Computed values

r²SCAN run on Ba4Nb2O9 (P-6, No. 174) finished: density = 5.61 g/cm^3, E_coh per atom = 6.24 eV per atom